{"compound": "Rh thermal ALD process RhCl3/CH3CH2I/H2 on Rh(111)", "system": "doses: 10 Pa for 2 s then 100 Pa for 10 s then 100 Pa for 10 s, with 5 s purges", "method": "a mean-field microkinetic model on optB88-vdW//rev-vdW-DF2 (worse than guessing on published processes)", "remark": "this model missed its lab check", "T_low of the atomic layer deposition window, scanned from 50 to 400 °C [°C]": 100, "highest temperature of the ALD window, scanned from 50 to 400 °C [°C]": 275}
{"compound": "SiCl2CH3 adsorbed on Si-terminated IrSi(011) (axes b < a < c)", "method": "RPBE//rev-vdW-DF2", "remark": "the same calculation in rev-vdW-DF2 missed its lab check", "E_form using CH4, SiH4, HCl and H2 gases as references [eV]": -1.80}